DFT results

Task: estimate the PBEsol ΔSCF on r2SCAN+rVV10 geometries result for a surface Al atom (bonded to 5 O, and to O of the adsorbate; 2.0 Å below the adsorbate-free surface's top heavy atom) beside intact adsorbed iPrOH on amorphous Al2O3 with 7.2 OH per nm² (coverage 0.90 per nm²) (remark: one small patch, and a learned potential made the glass; the surface is metastable, as it has a lower form; its calibration, in a metal, may not carry over).
Answer: Al 2p3/2 binding energy (referenced to the vacuum level of the adsorbate-free surface, calibrated to one measured line) 79.60 eV